Computed values

Mn2CrS6 (C2/m)
functional: rev-vdW-DF2
density of states within about 0.2 eV of the Fermi level: 0.491 states/eV per atom
spin polarisation near the Fermi level: 32.07 %
largest spin moment on one atom: 2.798 μB

rhombohedral AgSScSe (R3m, no. 160)
functional: GGA-PBEsol
volume: 20 Å³/atom

trigonal S$_3$Sn$_2$Te$_3$V (P3m1, no. 156)
functional: mBEEF
remark: doubtful: it includes the strain energy of another functional's geometry
formation energy: -0.3 eV/atom

Sc2Rh4Cu2B (I4/mmm)
functional: MACE-MPA-0 (machine-learned potential)
elastic constant C44: 32.20 GPa
Poisson's ratio (Hill average): 0.361
longitudinal speed of sound in a polycrystal: 5.228 km/s
transverse speed of sound in a polycrystal: 2.437 km/s
elastic Debye temperature: 339.0 K

rhombohedral Ni-Pd-Sn compound Ni$_2$PdSn$_4$ (R$\bar{3}$m, no. 166)
functional: GGA-PBEsol
density of states within about 0.2 eV of the Fermi level: 0.349 states/eV per atom

trigonal In$_2$TiF$_6$ (indium titanium fluoride) (P$\bar{3}$m1, no. 164), +1.6% uniaxial strain along [1-100]
functional: HSE06
lattice constant a: 6.042 Å
lattice constant c: 4.895 Å
density: 4.278 g/cm³
mean distance to the nearest neighbour: 2.073 Å
shortest distance from F to its first shell of neighbours: 1.874 Å
longest distance from F to its first shell of neighbours: 1.875 Å

monoclinic RbKLiAs (rubidium potassium lithium arsenide) (P2$_1$/m, no. 11)
functional: GGA-PBEsol
volume: 31 Å³/atom

tetragonal Li-Hg compound Li$_8$Hg (I4/mmm, no. 139)
functional: HSE12s
computed band gap: 0.0 eV

orthorhombic Fe-Pt-Ni compound Fe$_4$PtNi (Cmmm, no. 65), +1.6% biaxial strain in the (001) plane
functional: r²SCAN
computed band gap: 0.0 eV

orthorhombic GeMgS$_3$ (Pnma, no. 62)
functional: SG4
electron effective mass: 0.40 m_e

Ta5VRhSb (Pmm2)
functional: rev-vdW-DF2
computed band gap: 0.0 eV

CaY2O4 (Fd-3m)
functional: sX-LDA
computed band gap: 5.5 eV

Ta3VRh2 (Fmm2)
functional: GGA-PBEsol
formation energy: -0.2 eV/atom

CsMg4SbP2 (P4/mmm)
functional: HSE06
formation energy: -0.7 eV/atom

trigonal Li$_3$AcAs$_2$ (lithium actinium arsenide) (P$\bar{3}$m1, no. 164)
functional: SevenNet-l3i5 (machine-learned potential)
volume: 21 Å³/atom

trigonal HfZrVS$_6$ (hafnium zirconium vanadium sulfide) (P3m1, no. 156), +4.5% shear strain between [11-20] and [1-100]
functional: rev-vdW-DF2
largest spin moment on one atom: 1.097 μB
energy relative to the unstrained cell: 4.596 meV/atom
shear stress: 2.164 GPa

rhombohedral ZnInF$_6$ (zinc indium fluoride) (R$\bar{3}$, no. 148)
functional: r²SCAN
density of states within about 0.2 eV of the Fermi level: 0.959 states/eV per atom

tetragonal CaCu$_6$As$_2$ (calcium copper arsenide) (P4/mmm, no. 123)
functional: GGA-PBEsol
computed band gap: 0.0 eV

trigonal LaZrNbO$_6$ (lanthanum zirconium niobium oxide) (P$\bar{3}$1c, no. 163)
functional: HSE06
density: 5.399 g/cm³
mean distance to the nearest neighbour: 2.047 Å
lattice constant a: 5.398 Å
lattice constant c: 10.21 Å
mean distance from the Zr site to its 6 nearest neighbours: 2.086 Å

monoclinic Pd$_5$P (palladium phosphide) (C2/m, no. 12)
functional: GGA-PBEsol
remark: without LO-TO splitting
highest zone-center phonon: 361 cm-1

orthorhombic S$_4$Se$_4$TaW$_3$ (Imm2, no. 44)
functional: r2SCAN+D3(BJ)
formation energy: -0.9 eV/atom

Cs2ScI5 (P4/mmm), -1.5% uniaxial strain along [001]
functional: HSE06
lattice constant a: 8.496 Å
lattice constant c: 5.693 Å
density: 3.820 g/cm³
mean distance to the nearest neighbour: 3.186 Å
shortest distance from I to its first shell of neighbours: 2.846 Å
longest distance from I to its first shell of neighbours: 2.878 Å

cubic Ni-Sn compound Ni$_3$Sn (Fm$\bar{3}$m, no. 225)
functional: LAK
density of states within about 0.2 eV of the Fermi level: 0.685 states/eV per atom
mean Fermi velocity: 4.786 10⁵ m/s

AgAl4 (R-3m), -2.4% uniaxial strain along [1-100]
functional: GGA-PBEsol
computed band gap: 0.0 eV

KBaP (F-43m), -1.2% biaxial strain in the (110) plane
functional: r²SCAN
volume: 37 Å³/atom

tetragonal V-Cr-Mo-Mn compound V$_2$CrMo$_3$Mn$_6$ (I4mm, no. 107), at 6 GPa
functional: r²SCAN
lattice constant a: 4.032 Å
lattice constant c: 17.76 Å
density: 8.872 g/cm³
mean distance to the nearest neighbour: 2.454 Å
shortest distance from Mn to its first shell of neighbours: 2.415 Å
longest distance from Mn to its first shell of neighbours: 2.851 Å

orthorhombic La-Au-Ag compound La$_4$Au$_3$Ag (Pmm2, no. 25)
functional: r²SCAN
formation energy: -0.7 eV/atom

tetragonal Ti-Pt-Al compound TiPt$_2$Al$_5$ (I4/mmm, no. 139)
functional: HSE06
volume: 15 Å³/atom

cubic Ca$_2$MgO$_6$S (Fm$\bar{3}$m, no. 225)
functional: HSE06@PBE
computed smallest direct gap: 4.916 eV

tetragonal Ir-Co-Al compound Ir$_2$CoAl$_4$ (P4/mmm, no. 123)
functional: GGA-PBEsol
remark: without LO-TO splitting
highest zone-center phonon: 384 cm-1

triclinic AlCaGaSSe$_2$Te (P1, no. 1)
functional: GGA-PBEsol
electron effective mass: 0.48 m_e

Fe7Ni2 (P-3m1), +2.4% biaxial strain in the (0001) plane
functional: r²SCAN
density of states within about 0.2 eV of the Fermi level: 0.588 states/eV per atom
spin polarisation near the Fermi level: -53.85 %
largest spin moment on one atom: 3.063 μB
orbital moment of the most magnetic element: 0.049 μB
energy relative to the unstrained cell: 15.41 meV/atom
mean in-plane stress, positive in tension: 8.620 GPa